{"formula": "amorphous InGaZnO4 of low density (4.75 g/cm³)", "case": "O atom (bonded to 1 In, 1 Ga and 1 Zn; 3.59 Å from the defect) at an O vacancy holding one H (charge -1; as H on metal; the missing O was bonded to 3 In; nearest metals In at 2.0 Å, In at 2.6 Å, In at 2.9 Å, Zn at 3.1 Å and In at 3.6 Å)", "xc": "LAK on r²SCAN geometries", "remark": "such values missed their lab check; a learned potential made the glass; metals trap two of the electrons, and in HSE06 such forms are almost never as stable as charge +1; the sign means little, as η is near 1", "NQCC C_Q for ¹⁷O [MHz]": 5.22}